{"formula": "In5P2As3", "sg": "I-4m2", "case": "+1.6% biaxial strain in the (110) plane", "xc": "HSE06", "strain normal to the (110) plane [%]": -1.797}
{"formula": "tetragonal Ti2NiZn5", "sg": "I4/mmm, tetragonal", "case": "+1% biaxial strain in the (110) plane", "xc": "r²SCAN", "strain normal to the (110) plane [%]": -1.319}
{"formula": "tetragonal Ca6SnSiO2", "sg": "P4/mmm, tetragonal", "case": "-2.4% biaxial strain in the (110) plane", "xc": "r²SCAN", "strain normal to the (110) plane [%]": 1.157}
{"formula": "tetragonal Co5Pd", "sg": "P4/mmm, tetragonal", "case": "-1.5% biaxial strain in the (110) plane", "xc": "GGA-PBEsol", "strain normal to the (110) plane [%]": 1.724}
{"formula": "La2CuAu3Sn4", "sg": "P-4m2", "case": "+1.6% biaxial strain in the (110) plane", "xc": "r²SCAN", "strain normal to the (110) plane [%]": -1.547}
{"formula": "tetragonal ordered Ba0.5Sr0.5Cl2", "sg": "P4/mmm, tetragonal", "case": "+0.8% biaxial strain in the (110) plane", "xc": "HSE06", "strain normal to the (110) plane [%]": -0.483}
{"formula": "tetragonal CuO", "sg": "P4_2/mmc, tetragonal", "case": "+0.75% biaxial strain in the (110) plane", "xc": "r²SCAN", "strain normal to the (110) plane [%]": -1.396}
{"formula": "tetragonal Fe6CoSi", "sg": "P4/mmm, tetragonal", "case": "+1.5% biaxial strain in the (110) plane", "xc": "GGA-PBEsol", "strain normal to the (110) plane [%]": -1.801}